Computed values

bare Cu(111), surface Cu atom (bonded to 9 Cu, and to O of the adsorbate; 0.1 Å above the adsorbate-free surface's top heavy atom) beside intact adsorbed ethylene glycol, coverage 1.14 per nm² by r2SCAN+rVV10 => lower end of the Cu–Cu bond-length range 2.54 Å, maximum bond distance r_max(Cu–Cu) 2.57 Å, bond length between surface Cu and adsorbate O 2.14 Å